DFT results

Crystal & Case & Method & Remark & Reactive adsorption energy from the gas (negative if exothermic) [eV] \\
\hline
ClF₃ on GaN(0001) where each top Ga atom carries either OH (three in four) or H₂O (one in four) & coverage 0.95 per nm², reacted: split into OFCl (with O from the surface, unbound) and 2 × F (on Ga), 2 Cl-F bonds opened & rev-vdW-DF2//r²SCAN+rVV10 & not checked against measurements; the slab has an unscreened polarization field; the surface is metastable, as it has a lower form; other products may be lower & -2.21 \\
Ge(100)-(2×1) with one Cl on each dimer atom and adsorbed RuO₄ & coverage 0.78 per nm², reacted: 2 of its O on 1 Ge, 1 of its O on 2 Ge, inserted into a surface bond, and in the surface 2 Ge-Ge bonds opened & ωB97M-V//r²SCAN+rVV10 & not checked against measurements; other products may be lower & -3.85 \\
HBr adsorbed on amorphous Si₃N₄ (F: 4.3 nm⁻², NH: 4.3 nm⁻²) & coverage 0.86 per nm², reacted: split into Br (unbound) and H (on N), 1 Br-H bond opened & rev-vdW-DF2//r²SCAN+rVV10 & not checked against measurements; one small patch, and a learned potential made the glass; the surface is metastable, as it has a lower form; other products may be lower & -0.51 \\
HBr on unpassivated amorphous HfO₂ & coverage 0.84 per nm², reacted: split into Br (on Hf) and H (on O), 1 Br-H bond opened & ωB97M-V//r²SCAN+rVV10 & not checked against measurements; one small patch, and a learned potential made the glass; other products may be lower & -2.85 \\